Neutral zinc on the hafnium site (Zn_Hf) in orthorhombic Hf1 Mg1 O4 Zn1 (Imma) (periodic cell with 28 atoms) was studied in DD-PBE0, where its calculated HOMO-LUMO gap equals 0.000 eV, its total magnetization of the cell equals 2 μB and its largest single-site spin moment (m_max) equals 0.302 μB.
Within r²SCAN, the (110) monoclinic Ag2 As1 Mn2 S6 surface (C2/m) (15.2 Å thick) (remark: not the ground state) is found to have a calculated VBM–CBM gap of 0.00 eV.
Within r²SCAN, tetragonal Ag2 Ba1 Y1 (P4/mmm) is found to have a calculated VBM–CBM gap of 0.00 eV.
Within optB88-vdW, a zirconium substitutional on tantalum (Zr_Ta) in A15 Ta₃Au (1 out of 24) (remark: doubtful: the average over energy may be far from the value at the Fermi level itself, and can even change the other way) is found to have a N(E) within ~0.4 eV of EF of 1.101 states/eV per atom.
As measured, Al1 Mn1 (τ, P4/mmm) has an ordered moment of 1.94 μB (for Mn). Within r²SCAN, cubic Al1 Mn1 (Pm-3m) is found to have a largest single-site spin moment (m_max) of 3.377 μB.
Within r²SCAN, the neutral zirconium vacancy (V_Zr) in monoclinic Hf2 N4 Sc1 Zr1 (P2/m) (periodic cell with 32 atoms) is found to have a mean radial shift ⟨Δr⟩ of the defect's first neighbours (negative if inward) of 0.077 Å and a largest atomic shift in the host crystal of 0.085 Å.
hexagonal Al2 Ti1 (P6₃/mmc) was studied in HSEsol, where its N(E) within ~0.4 eV of EF equals 0.289 states/eV per atom.
Within PBEsol, a (010) surface slab of Mo3 V1 (film thickness ~9 Å, {110}-oriented with respect to the parent cubic axes) is found to have a WF of 4.68 eV.
Within HSE06, neutral ruthenium on the cobalt site (Ru_Co) (next to 8 Al, 3 Co and 3 Ni) in orthorhombic Al6 Co2 Ni3 Ru1 (Pmm2) (periodic cell with 24 atoms) is found to have a N(E) within ~0.4 eV of EF of 0.232 states/eV per atom and a spin polarization near the Fermi level of 14.37 %.
A (0001) film of RuIr2Co2 (about 10 Å thick (on the ordered crystal's own axes)) was studied in HSE06, where its calculated VBM–CBM gap equals 0.00 eV.
tetragonal Al1 Ir2 Zn1 (P4/mmm) was studied in r²SCAN, where its elastic stiffness constant C33 equals 370.3 GPa, its elastic stiffness constant C44 equals 138.2 GPa, its VRH Poisson's ratio equals 0.282, its longitudinal sound speed in the polycrystalline material equals 5.251 km s⁻¹, its transverse acoustic velocity vT in polycrystalline form equals 2.895 km s⁻¹ and its elastic Debye temperature θD equals 404.0 K.
Within WC, the (101) tetragonal Cu2 Ga1 La2 surface (P4/mbm) (5.2 Å thick) (remark: doubtful) is found to have a N(E) within ~0.2 eV of EF of 0.802 states/eV per atom.